According to r2SCAN+rVV10, atomic N adsorbed on amorphous HfO2 with 6.7 F per nm² (0.84/nm² coverage) (remark: one small patch, and a learned potential made the glass; the surface is metastable, as it has a lower form; a bond of the surface opens) has a net charge of the adsorbed species by Bader partitioning of -0.50 e, a vacuum energy level shift on adsorption of 0.35 eV and an absolute Hirshfeld spin moment of the adsorbate of 0.62 Bohr magnetons.
According to r2SCAN with HSE06 band edges, a substitutional boron impurity at the nitrogen site (B_{N}) in GaAl7N8 [Cm, no. 8] (at the 4b lattice site of an ordered alloy, with 3 aluminum and 1 gallium neighbours averaging 1.90 Å from the site, grown to favour this defect most, with boron at a chemical potential of -1.45 eV and nitrogen at -1.3 eV, taking the pure elements as zero) (remark: an unsure finite-size correction; not checked against measurements) has a formation energy at the VBM for charge state +4 of 0.77 eV and a formation energy at the VBM for charge state +3 of 2.25 eV.